Mg2Zn4S3Te3 (space group No. 156) was studied in GLLB-SC, where its calculated band-gap energy equals 1.4 eV.